## InGa$_{3}$P$_{2}$As$_{2}$ (space group Pmm2, orthorhombic)
DD-r²SCANH results
calculated largest spacing between adjacent energy levels near the Fermi level: 1.380 eV
calculated HOMO-LUMO gap: 1.380 eV

## Zr$_{3}$WN$_{6}$ (space group Cmc2$_{1}$, orthorhombic)
HSE06 results
calculated largest spacing between adjacent energy levels near the Fermi level: 2.501 eV
calculated HOMO-LUMO gap: 2.501 eV